- Ti₂WMoS₂Se₆ (No. 25), +2% biaxial strain parallel to (010): HSE06+D3(BJ) volume 19.6 Å³/atom